[PET-MAD-S 1.6 (machine-learned potential)] Ca₅Ag(010) surface in C2/m, 7.7 Å film: surface energy σ = 0.63 J m-2
[DFT-HSE06] BaAu₃Si in C2/m, La-for-Ba substitution, 1 in 6: D(E) averaged from about 0.4 eV below to about 0.4 eV above E_F = 0.389 states/eV per atom
[DFT-PBEsol] CuIn₂ in I4₁/acd, neutral vacancy on the In sublattice (11-fold site), 24-atom cell, Cu-rich: ΔE_f = 1.08 eV
[DFT-r2SCAN] hexagonal YInO₃ in P6₃cm, P-for-O substitution (site 3 of 4), 1 in 18: total spin moment per cell = 1 Bohr magnetons, largest on-site spin moment = 0.435 Bohr magnetons
[SOGGA] Mg₂LaAg in F4̄3m, Sr-for-La substitution, 1 in 8: ΔE_sub = 0.73 eV
[SevenNet-0 (machine-learned potential)] Na₂ZnCuF₆ in Amm2: mean atomic volume = 11.9 Å³ per atom
[DFT-PBEsol] Sc5S2 in C2/c, (001) surface, 6.2 Å film: computed energy band gap = 0.00 eV
[PBEsol+DMFT] zircon-type LuCrO₄(110) surface, 9.9 Å film: computed energy band gap = 0.41 eV
[HISS] BaSi₂ in P4₃32, Mg-for-Si substitution, 1 in 16: computed largest gap near E_F = 0.333 eV, computed electronic gap between occupied and empty levels = 0.333 eV [expt.: undoped BaSi2 (orthorhombic BaSi2 type, Pnma): band gap 1.3 eV (300 K, indirect)]
[AM05] SrCaGe(101̄0) surface in P6̄2m, 13.9 Å film (remark: doubtful: it includes the strain energy of another functional's geometry): surface energy σ = 0.82 J m-2
[DFT-PBEsol] Hf₂NiAl₃ in P6₃/mmc, Zr-for-Hf substitution, 1 in 12: D(E) averaged from about 0.4 eV below to about 0.4 eV above E_F = 0.835 states/eV per atom
[rev-vdW-DF2] δ-MoN in P6₃mc: D(E) averaged from about 0.4 eV below to about 0.4 eV above E_F = 0.388 states/eV per atom
[OFR2] HfTi₅Co₄Li₆ in Amm2: D(E) averaged from about 0.4 eV below to about 0.4 eV above E_F = 0.759 states/eV per atom
[SCAN] Zr₅Ge₃O in P3̄1m, Hf-for-Zr substitution (8-fold site), 1 in 30 (remark: doubtful: it includes the strain energy of another functional's geometry): ΔE_sub = 0.17 eV
[DFT-r2SCAN] La₂IrPd(010) surface in Amm2, 3.9 Å film: D(E) averaged from about 0.2 eV below to about 0.2 eV above E_F = 0.781 states/eV per atom
[PET-OMAD-S (machine-learned potential)] Y6Rh2AlIn5Ge4 in Amm2: enthalpy of formation = -0.80 eV per atom
[DFT (LDA)] K₂Ag₂ZrTe₄ in C2, neutral vacancy on the Ag sublattice (site 2 of 2), 36-atom cell: computed largest gap near E_F = 1.319 eV, computed electronic gap between occupied and empty levels = 0.000 eV
[DFT-PBEsol] Al3P2As in P3m1, neutral Al-on-P antisite (site 1 of 2), 24-atom cell, from the pure elements (remark: doubtful): ΔE_f = 3.90 eV
[DFT-r2SCAN] Ca3PdGa3Ge2 in P31m: D(E) averaged from about 0.4 eV below to about 0.4 eV above E_F = 0.332 states/eV per atom
[SevenNet-l3i5 (machine-learned potential)] Li₃NbO₄ in I4̄3m, Al-for-Nb substitution, 1 in 4: ΔE_sub = 4.01 eV
[optB86b-vdW] SiGe in Imm2, neutral Si-on-Ge antisite defect (next to 3 Ge and 1 Si), 32-atom cell, Si-rich (remark: doubtful: it includes the strain energy of another functional's geometry): ΔE_f = 0.03 eV
[DFT-HSE06] TiMo₅PtAl in Pmm2, neutral Mo-on-Pt antisite defect, 32-atom cell: D(E) averaged from about 0.4 eV below to about 0.4 eV above E_F = 0.692 states/eV per atom
[PBEsol+D3(BJ)] InGeTe₃ in P3̄1m (remark: doubtful: it includes the strain energy of another functional's geometry): enthalpy of formation = -0.10 eV per atom
[DFT-HSE06] YSi₂, thin film exposing the (101̄1) face, about 8 Å thick, with Ge for the outermost Si: work function = 3.99 eV